NbOsSi (P-62m) by PBE → heat of formation -0.55 eV per atom
NbMgRbO4 (P2_1/m) by r²SCAN+rVV10 → heat of formation -2.75 eV per atom